compound  space group  method  BSE binding energy of the lowest singlet exciton [eV]  energy of the first bright exciton relative to the lowest singlet exciton [meV]  splitting between the lowest singlet and the first non-dark singlet [meV]  E(S_1) − E(T_1) [meV]
BaBS3  P21/c  the Bethe-Salpeter equation (on r2SCAN's bands)  0.948  703  0.000  502.1